Simulation summary

- clean Ru(0001), surface Ru atom (bonded to 9 Ru, and to O of the adsorbate; level with the adsorbate-free surface's top heavy atom; one of 3 alike) beside intact adsorbed Ru(acac)3, at a coverage of 0.63/nm²: r2SCAN on r2SCAN+rVV10 geometries (remark: partly dissociated, with a bond stretched by over 18%) Bader atomic charge q(Ru) in the electronic ground state 0.24 e, final-state Bader charge of Ru, including the core-hole charge -0.07 e, spread of initial-state Ru 3d5/2 binding-energy shifts over like sites (maximum minus minimum) 0.19 eV
- unpassivated silicon (100) in the p(2×2) tilted-dimer structure, Ru atom (in O4Ru; bonded to 4 O) of reacted RuO4 (inserted into a surface Si-Si bond), at a coverage of 0.85/nm²: r2SCAN on r2SCAN+rVV10 geometries (remark: other products may be lower) Bader atomic charge q(Ru) in the electronic ground state 1.15 e, Ru local magnetic moment (spin part, ground state) 1.65 μB
- HfC (Fm-3m), Ru migration by the vacancy mechanism, on Hf's site, paired with a vacancy of Hf: r²SCAN Bader charge on Ru at the saddle point 0.38 e, magnetic moment of Ru at the transition state 0 μB, defect relaxation volume in the saddle-point configuration -1.4 Å3, shortest Ru-C interatomic distance at the saddle point 1.99 Å
- ruthenium interstitial in amorphous Si2N2O, q = 0, cell-to-cell mean: r²SCAN (remark: a learned potential made the glass; an electronic state is unsure) Ru Bader charge, transition-state configuration of migration 0.02 e, net spin moment at the migration saddle point 2 μB, deformation energy of the glass at the diffusion transition state 1.62 eV